Within r2SCAN, a complex of germanium substituting for aluminum and hafnium substituting for aluminum in corundum (Al2O3) (most stable geometry for each charge state) (remark: not checked against measurements) is found to have a lowest principal elastic dipole moment at charge -2 and EF = Ev (positive sign: defect expands the lattice) of 16.7 eV, a middle principal elastic dipole moment at charge -2, Fermi level at VBM (sign convention: positive expands the crystal) of 61.1 eV and a largest principal elastic dipole component, q = -2, Fermi level referenced to and set at the VBM (positive sign for lattice dilation) of 61.1 eV.
the reaction Ti(CH3CH(CH3)O)4* → Ti(CH3CH(CH3)O)3(CH3C(CH3)O)* + H* on Si-terminated C54-TiSi2(111) precovered with 7.7 Cl per nm² (lateral cell area: 1.82 nm²) was studied in harmonic transition-state theory on r²SCAN+rVV10//rev-vdW-DF2 (remark: the same calculation in rev-vdW-DF2 missed its lab check on clean surfaces' barriers; the surface itself rearranges; the layer rearranges into a higher form than its reference, and a lower one may exist; may include a further rebuilding of the surface; any barrier to entering the layer is left out; may be too fast, as any rise to the separated fragments isn't counted), where its log10 of the reactive sticking probability at 300 °C, assuming no blocking by the layer equals -13.2.